DFT results

Within DFT-r2SCAN, B2 Fe5 Sc2 Zn1 [P4/mbm] is found to have a worst-axis resistivity scaling figure of merit ρ0 × λ of 28.8 ×10⁻¹⁶ Ω m² and a spin polarization of the current of 43 %.
B2 Cd1 Hf1 O6 [R-3] was studied in DFT-r2SCAN, where its nearest-neighbour bond length d(B–O) equals 1.38 Å, its nearest-neighbour bond length d(Hf–O) equals 2.08 Å and its nearest-neighbour bond length d(Cd–O) equals 2.33 Å.
Within DFT-HSE06, Cs1 Ho1 Se3 Zn1 [Cmcm] (remark: 4f levels left out) is found to have a theoretical band-gap energy of 3.03 eV.
Within r2SCAN+rVV10, Pu2 Rb2 Se6 Sn1 [C2/m] is found to have a ħω_p of 0.28 eV, an rms electron group velocity at EF of 1.72 ×10⁵ m/s, a minimum plasma frequency of 0.05 eV, an ωp,max of 0.39 eV, a ρ × λ (best axis) of 613 ×10⁻¹⁶ Ω m² and a spin polarization of the current of 100 %.
Within DFT-r2SCAN, orthorhombic Sc2W3O12 is found to have a cohesion energy calculated with SO coupling of 6.60 eV atom⁻¹.
Mn3 Nb1 V2 [P4/mmm] was studied in DFT-r2SCAN, where its electric field gradient Vzz at Nb equals -3.16 ×10²¹ V/m², its EFG asymmetry parameter η at the Nb site equals 0.00, its magnitude of the Nb quadrupole coupling constant equals 24.4 MHz, its Nb NQR frequency ν_NQR (highest line) equals 4.07 MHz, its electric field gradient Vzz at V equals 0.98 ×10²¹ V/m² and its EFG asymmetry parameter η at the V site equals 0.00.
Within DFT-r2SCAN, BaCuCmS3 [Cmcm] is found to have a hole eff. mass (a direction) of 0.81 mₑ, a hole effective mass along [001] of 1.9 mₑ and an effective hole mass parallel to b of 2.3 mₑ.
Within DFT-r2SCAN, cubic KAlO2 is found to have an electron DOS mass mde of 0.45 mₑ, an effective density of states in the conduction band at 300 K of 7.6e+18 cm⁻³, a spacing of the two lowest CBs of 3.20 eV, a hole eff. mass of 2.0 mₑ, a hole DOS mass mdh of 11 mₑ and an effective density of states for holes at T = 300 K of 9.2e+20 cm⁻³.
CmVS3 [Pnma] was studied in DFT-r2SCAN, where its electron DOS mass mde equals 0.62 mₑ, its effective density of states in the conduction band at 300 K equals 1.2e+19 cm⁻³, its CB1–CB2 separation within the CBM spin channel equals 0.13 eV, its exchange splitting between the conduction band minima of the two spin channels equals 0.02 eV, its hole eff. mass equals 2.2 mₑ and its hole DOS mass mdh equals 2.5 mₑ.
In6 Y5 Zr1 [C2/m] was studied in DFT-r2SCAN, where its mean Bader effective charge QB of Y equals 1.33 e, its mean Bader effective charge QB of Zr equals 0.82 e and its mean Bader effective charge QB of In equals -1.24 e.
Within DFT-r2SCAN, Co1 Pt2 Zr1 [P4/mmm] is found to have a PDOS(EF) of zirconium 4d orbitals per eV per atom of Zr of 0.18, a PDOS(EF) of cobalt 3d orbitals per eV per atom of Co of 0.46 and a PDOS(EF) of platinum 5d orbitals per eV per atom of Pt of 0.12.
B4 Nd2 Ni5 [C2/m] was studied in DFT-r2SCAN, where its K0 equals 157 GPa.
As2 La3 Sb1 [Immm] was studied in r2SCAN+rVV10, where its imaginary part of the dielectric constant due to interband transitions at 3 eV equals 10 and its imaginary part of the dielectric constant due to interband transitions at 5 eV equals 8.5.
Within r2SCAN+U+rVV10, Br6 Cr2 Tl1 [P-31m] is found to have an electric field gradient Vzz at Tl of -7.01 ×10²¹ V/m², an EFG asymmetry parameter η at the Tl site of 0.54, an electric field gradient Vzz at Cr of 5.00 ×10²¹ V/m², an EFG asymmetry parameter η at the Cr site of 0.04, a magnitude of the Cr quadrupole coupling constant of 18.1 MHz and a Cr NQR frequency ν_NQR (highest line) of 9.08 MHz.
Within DFT-r2SCAN, Mg2 N1 Sn1 [P63/mmc] is found to have an average Bader volume of Mg of 5.8 Å³, an average Bader volume of Sn of 35.1 Å³ and an average Bader volume of N of 20.9 Å³.
Within DFT-r2SCAN, Ag1 As1 Pd5 [P4/mmm] is found to have an average Bader volume of Pd of 16.5 Å³, an average Bader volume of Ag of 15.5 Å³ and an average Bader volume of As of 13.7 Å³.
Ba2SnTe3 [P-3m1] was studied in DFT-HSE06, where its theoretical band-gap energy equals 1.91 eV.
Cu1 Ge4 Ni2 O12 [P-1] was studied in r2SCAN+U, where its electron occupation of the 3d subshell per copper atom equals 9.2, its barycentre of the filled part of the Cu 3d band referenced to the valence band edge Ev equals -3.44 eV, its electron occupation of the 3d subshell per nickel atom equals 8.1, its barycentre of the filled part of the Ni 3d band referenced to the valence band edge Ev equals -2.82 eV, its electron occupation of the 4s subshell per germanium atom equals 0.5 and its barycentre of the filled part of the Ge 4s band referenced to the valence band edge Ev equals -8.06 eV.
Ag4 Cu1 S2 [R-3m] was studied in DFT-r2SCAN, where its formation enthalpy equals -0.04 eV atom⁻¹.
La2 Sb1 Te1 [Pmmn] was studied in r2SCAN+rVV10, where its imaginary part of the dielectric constant due to interband transitions at 0.5 eV equals 2.3, its imaginary part of the dielectric constant due to interband transitions at 0.75 eV equals 0.61, its imaginary part of the dielectric constant due to interband transitions at 1 eV equals 0.33, its imaginary part of the dielectric constant due to interband transitions at 1.25 eV equals 0.43, its imaginary part of the dielectric constant due to interband transitions at 1.5 eV equals 1.2 and its imaginary part of the dielectric constant due to interband transitions at 2 eV equals 5.2.
Within DFT-r2SCAN, Cu1 N1 Y2 [Cmcm] is found to have a ħω_p (intraband, unscreened) of 2.49 eV, a smallest principal value of unscreened ħω_p of 1.72 eV, a lowest plasmon excitation energy of 13.00 eV, an αs (opaque sample) of 57 %, a light transmittance τv of a 10 nm layer of 42 % and an energy width ΔE of the hyperbolic window of 0.00 eV.
Fe1 Rh1 Sb6 [C2/m] was studied in DFT-r2SCAN, where its average Bader volume of Fe equals 13.7 Å³, its average Bader volume of Rh equals 19.8 Å³ and its average Bader volume of Sb equals 27.2 Å³.
Al1 Ga5 Y1 [P4/mmm] was studied in DFT-r2SCAN, where its ħω_p (intraband, unscreened) equals 7.33 eV, its lowest plasmon excitation energy equals 13.99 eV, its quasi-static Q_LSPR (−ε1/ε2) at 633 nm equals 1.1, its αs (opaque sample) equals 22 %, its light transmittance τv of a 10 nm layer equals 18 % and its energy width ΔE of the hyperbolic window equals 0.00 eV.
Ba1 In2 Te4 [I422] was studied in r2SCAN+rVV10 shifted to the HSE06 gap, where its refractive index for 589 nm light polarised normal to the c axis equals 3.05 and its index of refraction along c at a wavelength of 589 nm equals 3.47.